DFT results

Cu2CdSiSe4 in Pmn21 by r²SCAN => γ<sub>min</sub> for Γ-point modes with ω > 50 cm⁻¹ -0.36, −∂ln ω/∂ln V of the highest-frequency phonon at Γ 1.07, dω/dP of the highest-frequency Γ-point mode 6.67 cm⁻¹ per GPa, maximum zone-center phonon frequency without the nonanalytic correction 412 cm⁻¹, pressure derivative of the highest Raman-active phonon frequency 6.67 cm⁻¹ per GPa, bulk modulus K under hydrostatic loading 66 GPa